Calculated properties

Q: What does r2SCAN meta-GGA give for a (11-20) slab of GaMnSm3S7 (P63) (Sm-terminated, with SmS2 beneath) (remark: 4f levels left out)?
A: The occupied surface-state energy referenced to the valence band top is 0.12 eV and the direction-averaged surface stress (tensile positive) is 0.2 N/m.